First-principles data

LaBi [Fm-3m], (111) surface, ending in half a plane of Bi over La by r2SCAN+rVV10 => surface energy 1.37 J/m²
LuCu2 [Imma], (001) surface, ending in 2 Cu over Lu by r2SCAN => surface energy 1.59 J/m²
lanthanum sulfate (La₂(SO₄)₃) [C2/c, No. 15], (201̄) surface, terminated by a half-occupied layer of O over O, La, O, O, S, O, SO₂, O, S, O, O, La, O, 2 O and O by r2SCAN => surface energy 0.46 J/m²
NaO₆OsSr₂ [P2₁/c, No. 14], (010) surface, terminated by O over O by r2SCAN => surface energy 0.75 J/m²